First-principles data

Task: estimate the hybrid DFT (HSE06) result for Co2Ni2InSnSb2 (Pmm2).
Answer: average volume per atom 16.7 Å^3/atom

Q: What does HSE06+D3 give for a nanosheet of monoclinic SiSSe (P21/c) (2 layers)?
A: The E_vac − E_VBM is 6.89 eV.

Task: estimate the DFT-PBEsol result for the (110) monoclinic La2AuP2O surface (C2/m) (8.0 Å film).
Answer: E_vac − E_CBM 2.70 eV

Task: estimate the HISS result for the (10-10) trigonal Pt3Bi4Te2 surface (P31m) (6.1 Å film) (remark: doubtful: it includes the strain energy of another functional's geometry).
Answer: surface energy 0.67 J m-2